Simulation summary

Calculations on water-induced Ge–Si bond scission in aqueous GeH(SiH<sub>3</sub>)(OH)-SiH<sub>3</sub> (a molecular model of SiGe) (neat H₂O, 3 added explicit H₂O, direct route other than the lowest-lying one located, no intermediate adduct) with ωB97M-V/SMD//B3LYP-D4 (remark: this method missed its lab check; rough, as a constrained structure stands in for a saddle; ωB97M-V's barriers for Ge and SiGe are far above those from measured etch rates) yield a ΔG‡(25 °C, largest rise from reactants or any earlier minimum) of 169.0 kJ/mol.

Calculations on the reaction MoCl* + H* → Mo* + HCl* on Si-terminated Mo<sub>3</sub>Si(110) with harmonic transition-state theory on optB88-vdW//rev-vdW-DF2 (remark: the same calculation in rev-vdW-DF2 missed its lab check on barriers) yield a common logarithm of the rate constant of the forward reaction in s⁻¹ per site, at 200 °C and unit coverages of -5.2, a common logarithm of the rate constant of the forward reaction in s⁻¹ per site, at 300 °C and unit coverages of -1.9, a common logarithm of the rate constant of the forward reaction in s⁻¹ per site, at 400 °C and unit coverages of 0.5 and a log10 of the site-normalized backward rate constant in s⁻¹ at unit coverages, 300 °C of 12.7.